Simulation summary

At the DD-r2SCANH level, Be₂(CO₃)F₂ (space group Cmm2) shows a calculated Eg of 11.65 eV.